First-principles data

- Na2LaBiSeS3 (No. 6): DFT (PBEsol) longitudinal acoustic velocity (polycrystalline average) 3.892 km s⁻¹, vt (polycrystal) 2.228 km s⁻¹, Debye temperature (elastic) 252.5 K
- Cu2Ga2SeS3 (C2): DFT (PBEsol) longitudinal acoustic velocity (polycrystalline average) 5.221 km s⁻¹, vt (polycrystal) 2.740 km s⁻¹, Debye temperature (elastic) 341.8 K
- La2Rh4NiPtB2 (No. 139): DFT (PBEsol) longitudinal acoustic velocity (polycrystalline average) 4.962 km s⁻¹, vt (polycrystal) 2.399 km s⁻¹, Debye temperature (elastic) 325.7 K
- Sn3Pb3C4Ge2 (Cm): DFT (PBEsol) longitudinal acoustic velocity (polycrystalline average) 4.134 km s⁻¹, vt (polycrystal) 2.284 km s⁻¹, Debye temperature (elastic) 275.5 K